{"formula": "MnFe5PtCo", "sg": "Amm2", "case": "at 7.5 GPa", "xc": "DFT (PBEsol)", "maximum distance from Mn to its first-shell neighbors [angstrom]": 2.981, "dilatation ΔV/V [%]": -3.527}
{"formula": "Mg₃MnO₄", "sg": "Pmmm, no. 47", "xc": "DFT (PBEsol)", "maximum distance from Mn to its first-shell neighbors [angstrom]": 2.181}